With r2SCAN+rVV10, we obtain for In₄Zn₅As₄Te₅ (Imm2) a ΔE_f of -0.45 eV per atom.